Computed values

| Formula | Space group | System | Functional | Electronic density of states near the Fermi level (within about 0.4 eV) [states/eV per atom] |
|---|---|---|---|---|
| La3Ti4O12 | Amm2, #38 | neutral H interstitial defect, 38-atom cell | DFT (PBEsol) | 0.292 |